Calculated properties

Task: estimate the HISS result for TlAsSe₃ [P2₁].
Answer: CBM effective mass 0.27 m_0

Task: estimate the r²SCAN+D3(BJ)-ATM result for the As_N defect (site 2 of 3) in alpha-triphosphorus pentanitride [C2/c] (1/20 substitution).
Answer: substitution energy E_sub 3.5 eV

Task: estimate the HISS result for the Mo_Ag defect in chalcopyrite silver indium telluride (10% Mo doping) (remark: doubtful: the run may have ended in a false, metastable or unconverged electronic or spin state).
Answer: calculated widest gap in the density of states around EF 0.935 eV, total spin moment per cell 1 μB and maximum local spin moment 0.049 μB
In the lab, undoped AgInTe2 (I-42d) shows a band gap of 1.0 eV (bulk).

Q: What does OFR2 give for nickel perrhenate [P3̄m1]?
A: The calculated widest gap in the density of states around EF is 2.163 eV and the calculated energy of the lowest unoccupied state relative to the highest occupied state is 2.163 eV.